MgVO2 (C2/m); r²SCANh; total magnetic moment per atom 0.00 Bohr magnetons per atom
triclinic VRu2GaSr2O10 (P1); DFT (r2SCAN); formation enthalpy -2.19 eV/atom
tetragonal Ga3MnTi4 (P4/mmm), (110) surface; DFT (r2SCAN); specific surface energy 1.60 J m⁻²
orthorhombic Nb5B2N2 (Cmmm), (131) surface; DFT (r2SCAN); specific surface energy 2.41 J m⁻²